{"formula": "non-crystalline Hf₁₈Ti₁₅.₃O₆₆.₇", "xc": "r2SCAN+rVV10", "remark": "a learned potential made the glass", "mass per unit volume [g/cm³]": 7.067, "Young's modulus E [GPa]": 130, "average cation coordination number": 6.06, "average bond length d_avg [Å]": 2.034, "formation energy E_f [eV/atom]": -3.53}
{"formula": "non-crystalline In₂₄Si₉.₉Al₄.₂O₆₂", "xc": "r2SCAN+rVV10", "remark": "a learned potential made the glass", "mass per unit volume [g/cm³]": 5.325, "Young's modulus E [GPa]": 99.7, "average cation coordination number": 5.08, "average bond length d_avg [Å]": 2.017, "formation energy E_f [eV/atom]": -2.27}
{"formula": "amorphous Hf93Al7 oxynitride with 41% N", "xc": "r2SCAN+rVV10", "remark": "a learned potential made the glass", "mass per unit volume [g/cm³]": 9.647, "Young's modulus E [GPa]": 170, "average cation coordination number": 5.87, "average bond length d_avg [Å]": 2.113, "formation energy E_f [eV/atom]": -2.85}
{"formula": "non-crystalline germanium-antimony-selenium (29 at.% Ge, 5 at.% Sb and 66 at.% Se)", "xc": "r2SCAN+rVV10", "remark": "a learned potential made the glass", "mass per unit volume [g/cm³]": 4.242, "Young's modulus E [GPa]": 16.4, "average coordination number": 2.63, "average bond length d_avg [Å]": 2.409, "formation energy E_f [eV/atom]": -0.197}